DFT results

Q: What does r2SCAN give for Ba3Fe2SnO9 [P4/mmm]?
A: The density of electronic states g(E) within roughly 0.4 eV on either side of the Fermi level is 0.123 states/eV per atom and the maximum local spin moment is 3.397 μ_B.

Q: What does r2SCAN give for lead on the gallium site (5-fold site) in Al4Ga3CuBa2 [C222] (1 of 9 replaced)?
A: The density of electronic states g(E) within roughly 0.4 eV on either side of the Fermi level is 0.322 states/eV per atom.

Task: estimate the AM05 result for a neutral nitrogen interstitial in Al2Mg6Sr [P4/mmm] (72-atom simulation cell).
Answer: density of electronic states g(E) within roughly 0.4 eV on either side of the Fermi level 0.449 states/eV per atom

Q: What does PBEsol give for Sc substituting for Ti in YTi2Co3 [P4/mmm] (1 in 8)?
A: The density of electronic states g(E) within roughly 0.4 eV on either side of the Fermi level is 0.840 states/eV per atom, the degree of spin polarisation around EF is -2.89 %, the net magnetic moment of the simulation cell (spin only) is 1.462 μ_B and the maximum local spin moment is 0.343 μ_B.

Q: What does LDA give for BaBiO3 [P-1]?
A: The density of electronic states g(E) within roughly 0.4 eV on either side of the Fermi level is 0.076 states/eV per atom.

Q: What does r2SCAN give for hexagonal tantalum heminitride [P-31m]?
A: The density of electronic states g(E) within roughly 0.4 eV on either side of the Fermi level is 0.353 states/eV per atom.

Q: What does revTPSS give for Ag4AlGa [Pmc21]?
A: The density of electronic states g(E) within roughly 0.4 eV on either side of the Fermi level is 0.279 states/eV per atom.

Q: What does r2SCAN give for silicon on the gallium site in GaCu4Y5 [P4/mmm] (1 of 4 replaced)?
A: The density of electronic states g(E) within roughly 0.4 eV on either side of the Fermi level is 0.638 states/eV per atom.

Task: estimate the TM result for Ru17PtRh6 [C2].
Answer: density of electronic states g(E) within roughly 0.4 eV on either side of the Fermi level 0.966 states/eV per atom

Task: estimate the rev-vdW-DF2 result for Mg2Sc3Pd3 [P63/mcm].
Answer: density of electronic states g(E) within roughly 0.4 eV on either side of the Fermi level 0.757 states/eV per atom

Task: estimate the PBEsol result for Hf4Zr3C2N5 [I4mm].
Answer: density of electronic states g(E) within roughly 0.4 eV on either side of the Fermi level 0.267 states/eV per atom, VRH shear modulus G 179.0 GPa, E_Hill 439.5 GPa, elastic stiffness constant C11 499.1 GPa, elastic stiffness constant C12 200.2 GPa and elastic stiffness constant C13 109.6 GPa

Q: What does PBEsol give for CuAu3Mg4 [R-3m]?
A: The density of electronic states g(E) within roughly 0.4 eV on either side of the Fermi level is 0.286 states/eV per atom.

Q: What does PBEsol give for Co substituting for Rh (site 1 of 3) in Sr2Rh4CuSb3 [C222] (1 in 12)?
A: The density of electronic states g(E) within roughly 0.4 eV on either side of the Fermi level is 0.635 states/eV per atom, the degree of spin polarisation around EF is 1.50 %, the net magnetic moment of the simulation cell (spin only) is 0.815 μ_B and the maximum local spin moment is 0.667 μ_B.

Task: estimate the BLYP result for zinc on the aluminum site in Al2Ag3La [P6/mmm] (1 of 12 replaced).
Answer: density of electronic states g(E) within roughly 0.4 eV on either side of the Fermi level 0.587 states/eV per atom

Q: What does PBEsol give for a neutral carbon-on-aluminum antisite (3-fold site) in Al3GdC3 [P63/mmc] (42-atom simulation cell)?
A: The density of electronic states g(E) within roughly 0.4 eV on either side of the Fermi level is 0.091 states/eV per atom, the degree of spin polarisation around EF is 4.44 %, the net magnetic moment of the simulation cell (spin only) is 42.47 μ_B and the maximum local spin moment is 6.903 μ_B.

Q: What does HSE06 give for a neutral Pt vacancy in Pt2Cu3 [P42/m] (40-atom cell)?
A: The density of electronic states g(E) within roughly 0.4 eV on either side of the Fermi level is 0.344 states/eV per atom.

Task: estimate the r²SCAN+SOC result for silver on the rhodium site (next to 4 Ni and 8 Rh) in Ni2Rh3 [I4/mmm] (1 of 15 replaced).
Answer: density of electronic states g(E) within roughly 0.4 eV on either side of the Fermi level 1.572 states/eV per atom

Task: estimate the BEEF-vdW result for a neutral lithium interstitial in Pt4SSe7 [P3m1] (36-atom simulation cell).
Answer: density of electronic states g(E) within roughly 0.4 eV on either side of the Fermi level 0.300 states/eV per atom

Task: estimate the TM result for cerium on the niobium site in niobium(II) oxide [Pm-3m] (1 of 12 replaced).
Answer: density of electronic states g(E) within roughly 0.4 eV on either side of the Fermi level 0.486 states/eV per atom

Q: What does PBEsol give for Pd6CuSn2 [P42/mnm]?
A: The density of electronic states g(E) within roughly 0.4 eV on either side of the Fermi level is 0.400 states/eV per atom.

Task: estimate the PBEsol+SOC result for Fe substituting for Pt (13-fold site) in Mg5Pt6Al [Immm] (1 in 12).
Answer: density of electronic states g(E) within roughly 0.4 eV on either side of the Fermi level 0.338 states/eV per atom, net magnetic moment of the simulation cell (spin only) 2.132 μ_B, maximum local spin moment 2.407 μ_B and maximum magnitude of the site-projected orbital moment 0.106 μ_B

Q: What does r²SCAN+rVV10 give for a neutral germanium vacancy in Ga3Co3Ge [R-3m] (28-atom simulation cell)?
A: The density of electronic states g(E) within roughly 0.4 eV on either side of the Fermi level is 0.422 states/eV per atom, the degree of spin polarisation around EF is 14.65 %, the net magnetic moment of the simulation cell (spin only) is 5.254 μ_B and the maximum local spin moment is 0.507 μ_B.

Q: What does PBEsol give for a neutral boron interstitial in GaCuHf4 [P4/mcc] (24-atom simulation cell)?
A: The density of electronic states g(E) within roughly 0.4 eV on either side of the Fermi level is 0.972 states/eV per atom.

Task: estimate the r²SCAN-L result for TaZrSe2Te2 [P-3m1].
Answer: density of electronic states g(E) within roughly 0.4 eV on either side of the Fermi level 0.394 states/eV per atom